According to diffusion Monte Carlo on cohesion (with LDA's fixed nodes), potassium metaarsenate (KAsO3) (space group No. 60) has a DMC cohesive energy of 4.13 eV atom⁻¹.
At the r2SCAN level, Fe3Ca2As4 (space group No. 72) shows a heat of formation of -0.61 eV atom⁻¹.